Computed values

- Ca4 In1 O5 [I4/m]: r²SCAN K0 117 GPa
- ordered OsGe₀.₂₅Si₀.₇₅ [P4/mmm]: PBEsol K0 300 GPa
- K14 S30 Sc5 Tl1 Y10 [C2]: r²SCAN K0 49 GPa
- C2 Nb2 V1 [C2/m]: r²SCAN K0 235 GPa